Calculated properties

Q: What does DFT-HSE06 give for a (10-10)-oriented ScHf<sub>2</sub>Rh<sub>4</sub>Zn surface (space group R-3m) (5.2 Å thick layer) (remark: doubtful: it includes the strain energy of another functional's geometry)?
A: The surface energy σ is 2.02 J/m2.

Task: estimate the EAM (force field) result for the (100) surface of CoPd3Ni4 (space group I4/mmm) (3.7 Å film).
Answer: surface energy σ 1.74 J/m2